[r2SCAN] yttrium niobate [No. 13]: electron band mass = 1.99 mₑ
[PBE+D4] ZnMgSe₂ [No. 156]: electron band mass = 0.13 mₑ
[PBE+D3(BJ)] MoW₃S₈ [No. 8]: electron band mass = 0.61 mₑ
[AM05] GeSb₂Se₄ [No. 160] (remark: doubtful: the gap is so narrow that the bands may be inverted): electron band mass = 0.15 mₑ
[r2SCAN] TaNaKAsO₆ [No. 216]: electron band mass = 0.36 mₑ
[PBEsol] Al₂InYSc₂N₆ [No. 1]: electron band mass = 0.47 mₑ
[PBE] NbTaAl₂O₈ [No. 65]: electron band mass = 0.91 mₑ
[RPBE] TiSnBa₂O₆ [No. 225]: electron band mass = 0.46 mₑ
[rSCAN] Sn₂Ge₂Se₃Te [No. 6] (remark: doubtful): electron band mass = 0.22 mₑ
[PBEsol] CdPb₃SeSTe₂ [No. 1] (remark: doubtful): electron band mass = 0.18 mₑ
[GLLB-SC] CdSrSbF [No. 129]: electron band mass = 0.21 mₑ
[PBEsol] ReRbN₂F₂ [No. 15] (remark: doubtful): electron band mass = 0.44 mₑ
[r²SCAN+D3(BJ)] MoSeTe [No. 62] (remark: doubtful): electron band mass = 0.59 mₑ
[PW91] Sn₂Ge₂Se₃S₅, 2D sheet: electron band mass = 0.38 mₑ
[LDA] rhombohedral GeSe [R3m], sheet, 1 layer: electron band mass = 0.32 mₑ
[PBEsol] Zn₄Be₂S₃Se₃ [No. 8]: electron band mass = 0.18 mₑ
[PBEsol] yttrium tantalate [No. 4]: electron band mass = 1.39 mₑ
[r²SCAN+D3(BJ)] Ga₂In₄TeSe₅ [No. 8]: electron band mass = 0.12 mₑ
[PBEsol] Mg₃P₂O₈ [No. 166]: electron band mass = 0.42 mₑ
[r²SCAN+D3(BJ)] rhombohedral bismuth telluride: electron band mass = 0.12 mₑ [lab value: electron mass = 0.58 m_e (tetradymite, density-of-states)]
[PBEsol] Al5InP2As3Sb [P1]: electron band mass = 0.15 mₑ
[PBEsol] Sn₂Cd₃ZnO₈ [No. 6]: electron band mass = 0.15 mₑ
[PBEsol] BiMn₂SbSe₄I₂ [No. 8]: electron band mass = 0.95 mₑ
[GLLB-SC] boron nitride [No. 187]: electron band mass = 0.82 mₑ
[PBE] Cd₃Mg₃S₃Te₂Se [No. 157]: electron band mass = 0.15 mₑ
[PBE] Ge₃Sn₃N₈ [No. 5]: electron band mass = 0.10 mₑ
[r2SCAN] ScPb2NbO6 [Amm2] (remark: doubtful): electron band mass = 1.04 mₑ
[LDA] BiSbBr₆ [No. 5]: electron band mass = 0.57 mₑ
[GLLB-SC] Cd4Mg2Zn2Se3Te5 [Pm]: electron band mass = 0.12 mₑ
[PBEsol] NbTaY₂O₈ [No. 21] (remark: doubtful): electron band mass = 0.48 mₑ
[LDA] magnesium metagermanate [No. 12]: electron band mass = 0.28 mₑ
[r²SCAN+D4] Ga₃AlIn₄S₄Se₄ [No. 6]: electron band mass = 0.18 mₑ